{"compound": "CdSn4Te5", "space_group": "I4/mmm", "system": "neutral Cd-on-Te antisite (next to 4 Cd and 2 Sn), 50-atom cell", "method": "r2SCAN+SOC", "density of states within about 0.4 eV of the Fermi level [states/eV per atom]": 0.196}
{"compound": "Ga₁₁In₄GeP₄Sb₁₂", "space_group": "Cm", "method": "r²SCAN", "density of states within about 0.4 eV of the Fermi level [states/eV per atom]": 0.107}
{"compound": "Al₆CoRh₂Ru₃", "space_group": "C2/m", "system": "Pt_Ru center (site 1 of 2), sublattice concentration 1/6", "method": "AM05", "density of states within about 0.4 eV of the Fermi level [states/eV per atom]": 0.303}
{"compound": "In₇N₆As", "space_group": "P1", "method": "r²SCAN", "density of states within about 0.4 eV of the Fermi level [states/eV per atom]": 0.053}